DD-PBE0 on HSE06 geometries predicts that a complex of Be at the B position and Be at the B position in hexagonal boron nitride (at the measured lattice, charge -1, spin 1/2, about C2 symmetry, nucleus: B with 3 N at 1.42 to 1.45 Å, 3.13 Å from the atom with the most spin) has an isotropic ¹¹B hyperfine coupling constant of -0.73 MHz, a ¹¹B anisotropic hyperfine constant b (A∥ = a + 2b) of -0.49 MHz, a ¹¹B quadrupolar coupling constant C_Q of 3.87 MHz and an atomic spin population (Voronoi partitioning) of 0.003 electrons.